First-principles data

With r2SCAN+rVV10, we obtain for Ba2ZnHfS5 [Cmc21] (at 600 K) a phonon frequency below which 50% of the heat is carried of 35 cm^-1 and a phonon frequency below which 90% of the heat is carried of 100 cm^-1.

Calculations on Tb3Cu3Sb4 [I-43d] (at 300 K) with DFT (r2SCAN) yield a phonon frequency below which 50% of the heat is carried of 40 cm^-1 and a phonon frequency below which 90% of the heat is carried of 112 cm^-1.

Calculations on MgFeSiO4 [Pnma] (at 600 K) with r2SCAN+U yield a phonon frequency below which 50% of the heat is carried of 96 cm^-1 and a phonon frequency below which 90% of the heat is carried of 296 cm^-1.

With DFT (r2SCAN), we obtain for Mg$_{2}$MnCr$_{3}$S$_{8}$ [R$\bar{3}$m, rhombohedral] (at 600 kelvin) a phonon frequency below which 50% of the heat is carried of 54 cm^-1 and a phonon frequency below which 90% of the heat is carried of 166 cm^-1.

Calculations on AgCr$_{2}$S$_{4}$ [Fd$\bar{3}$m, cubic] (at 600 kelvin) with DFT (r2SCAN) yield a phonon frequency below which 50% of the heat is carried of 40 cm^-1 and a phonon frequency below which 90% of the heat is carried of 145 cm^-1.

Calculations on Ca$_{2}$ZnBiSb [Cmc2$_{1}$, orthorhombic] (at 300 kelvin) with r2SCAN+rVV10 yield a phonon frequency below which 50% of the heat is carried of 33 cm^-1 and a phonon frequency below which 90% of the heat is carried of 147 cm^-1.

Calculations on Y2BiIrO8 [Cmmm] (at 600 K) with DFT (r2SCAN) yield a phonon frequency below which 50% of the heat is carried of 67 cm^-1 and a phonon frequency below which 90% of the heat is carried of 177 cm^-1.

Calculations on BaCa$_{2}$MgSi$_{2}$O$_{8}$ [P$\bar{3}$, trigonal] (at 300 kelvin) with DFT (r2SCAN) yield a phonon frequency below which 50% of the heat is carried of 69 cm^-1 and a phonon frequency below which 90% of the heat is carried of 276 cm^-1.

With DFT (r2SCAN), we obtain for Nd$_{2}$O$_{2}$(O$_{2}$) [C2/m, monoclinic] (at 600 kelvin) a phonon frequency below which 50% of the heat is carried of 73 cm^-1 and a phonon frequency below which 90% of the heat is carried of 171 cm^-1.

With DFT (r2SCAN), we obtain for SrNb$_{4}$O$_{6}$ [P4/mmm, tetragonal] (at 300 kelvin) a phonon frequency below which 50% of the heat is carried of 201 cm^-1 and a phonon frequency below which 90% of the heat is carried of 562 cm^-1.

Calculations on IrSi$_{3}$As$_{2}$ [P1, triclinic] (at 600 kelvin) with DFT (r2SCAN) yield a phonon frequency below which 50% of the heat is carried of 62 cm^-1 and a phonon frequency below which 90% of the heat is carried of 108 cm^-1.

Calculations on CoTi$_{4}$(PO$_{4}$)$_{6}$ [R$\bar{3}$, rhombohedral] (at 600 kelvin) with r2SCAN+U yield a phonon frequency below which 50% of the heat is carried of 69 cm^-1 and a phonon frequency below which 90% of the heat is carried of 364 cm^-1.

Calculations on MgPdPt$_{2}$O$_{6}$ [Cmmm, orthorhombic] (at 600 kelvin) with DFT (r2SCAN) yield a phonon frequency below which 50% of the heat is carried of 79 cm^-1 and a phonon frequency below which 90% of the heat is carried of 217 cm^-1.

Calculations on BaGaF$_{5}$ [P2$_{1}$2$_{1}$2$_{1}$, orthorhombic] (at 300 kelvin) with DFT (r2SCAN) yield a phonon frequency below which 50% of the heat is carried of 43 cm^-1 and a phonon frequency below which 90% of the heat is carried of 127 cm^-1.

Calculations on CrAsTe [P2$_{1}$3, cubic] (at 600 kelvin) with DFT (r2SCAN) yield a phonon frequency below which 50% of the heat is carried of 60 cm^-1 and a phonon frequency below which 90% of the heat is carried of 89 cm^-1.

With r2SCAN+U, we obtain for SmMn(SeO$_{3}$)$_{2}$Cl [P$\bar{1}$, triclinic] (at 300 kelvin) a phonon frequency below which 50% of the heat is carried of 38 cm^-1 and a phonon frequency below which 90% of the heat is carried of 128 cm^-1.

With r2SCAN+U, we obtain for K$_{3}$FeO$_{3}$ [C2/m, monoclinic] (at 300 kelvin) a phonon frequency below which 50% of the heat is carried of 48 cm^-1 and a phonon frequency below which 90% of the heat is carried of 238 cm^-1.

With DFT (r2SCAN), we obtain for Cu$_{2}$MgSiS$_{4}$ [I$\bar{4}$2m, tetragonal] (at 300 kelvin) a phonon frequency below which 50% of the heat is carried of 40 cm^-1 and a phonon frequency below which 90% of the heat is carried of 108 cm^-1.

Calculations on BaSr$_{7}$MnTi$_{7}$O$_{24}$ [R3m, rhombohedral] (at 300 kelvin) with r2SCAN+U yield a phonon frequency below which 50% of the heat is carried of 176 cm^-1 and a phonon frequency below which 90% of the heat is carried of 381 cm^-1.

Calculations on Zn4MnO5 [P3m1] (at 300 K) with r2SCAN+U yield a phonon frequency below which 50% of the heat is carried of 78 cm^-1 and a phonon frequency below which 90% of the heat is carried of 159 cm^-1.

Calculations on Sm$_{2}$Ta$_{2}$O$_{7}$Cl$_{2}$ [C2/m, monoclinic] (at 600 kelvin) with DFT (r2SCAN) yield a phonon frequency below which 50% of the heat is carried of 68 cm^-1 and a phonon frequency below which 90% of the heat is carried of 306 cm^-1.

Calculations on cubic double perovskite Sr$_{2}$AlTaO$_{6}$ (at 300 kelvin) with DFT (r2SCAN) yield a phonon frequency below which 50% of the heat is carried of 139 cm^-1 and a phonon frequency below which 90% of the heat is carried of 372 cm^-1.

Calculations on Fe(TeO$_{3}$)F [P2$_{1}$/c, monoclinic] (at 600 kelvin) with r2SCAN+U yield a phonon frequency below which 50% of the heat is carried of 51 cm^-1 and a phonon frequency below which 90% of the heat is carried of 200 cm^-1.

With DFT (r2SCAN), we obtain for BaLa$_{2}$Sc$_{2}$O$_{7}$ [P4$_{2}$/mnm, tetragonal] (at 600 kelvin) a phonon frequency below which 50% of the heat is carried of 47 cm^-1 and a phonon frequency below which 90% of the heat is carried of 297 cm^-1.